Computed values

formula  symmetry  method  remark  direct absorption edge (α = 1 μm⁻¹) [eV]  calculated absorption onset relative to the band gap [eV]  direct absorption edge (α = 10 μm⁻¹) [eV]  linear absorption coefficient (direct transitions, 589 nm) [per μm]  ideal solar cell efficiency η (thickness L = 0.5 μm, direct absorption) [%]
C₁₂H₈N₂O₄S₃  No. 18  r²SCAN+rVV10 shifted to the HSE06 gap  -  3.02  0.01  3.03  0.00  4.0
Sm₄GaSbS₉  No. 41  r²SCAN shifted to the HSE06 gap  4f levels left out  3.17  0.09  3.35  0.00  3.0
Pb₂Cu(BO₃)₂  No. 14  r²SCAN shifted to the HSE06 gap  -  3.81  0.23  4.88  0.00  0.3
LiBa₂AlS₄  No. 11  r²SCAN+rVV10 shifted to the HSE06 gap  -  4.07  0.89  4.87  0.00  0.2